DFT results

Within r2SCAN molecular dynamics, the recoil ejection of Cl from the surface of aminated monoclinic HfO2(001), with 3.8 bridging NH2 and 3.8 bridging OH per nm², then modified (added HCl: 1.9 per nm²) (kick along the outward normal to the Cl atom, which has 2 Cl-Hf bonds to the surface and lies 0.96 Å below the highest atom, 1.06 nm² cell at 0 K) (remark: not checked against measurements; it probably comes clear as an ion, and the cost of making it neutral is counted; from the kinematics of one elastic head-on hit from behind, so not a sputtering threshold) is found to have a minimum He ion energy needed to transfer the threshold recoil energy of 19.1 eV, a minimum Ne ion energy needed to transfer the threshold recoil energy of 7.53 eV, a minimum Ar ion energy needed to transfer the threshold recoil energy of 6.99 eV, a minimum Kr ion energy needed to transfer the threshold recoil energy of 8.34 eV, a minimum Xe ion energy needed to transfer the threshold recoil energy of 10.4 eV and an incident e⁻ energy at the onset of ejection by direct momentum transfer of 102 keV.
The reaction O-SiH(OH)2* + H2O → O-Si(OH)3* + H2 (co-reactant's ligand exchange; following O-H* + SiH(NMe2)3 → O-SiH(NMe2)2* + HNMe2 and then O-SiH(NMe2)2* + H2O → O-SiH(NMe2)(OH)* + HNMe2 and then O-SiH(NMe2)(OH)* + H2O → O-SiH(OH)2* + HNMe2; the grafted Si is bonded to one O of the surface) on α-cristobalite SiO2(101) with 4.9 single silanols per nm² (1.63 nm² cell) was studied in r2SCAN+rVV10, where its ZPE correction to the activation energy relative to the adsorbed state equals -0.17 eV, its ΔZPE‡ relative to the separated reactants equals -0.06 eV, its ZPE contribution to the adsorption energy of the intact reactant equals 0.11 eV and its zero-point vibrational energy (ZPVE) correction to the energy of reaction, from separated reactants to separated products equals -0.17 eV.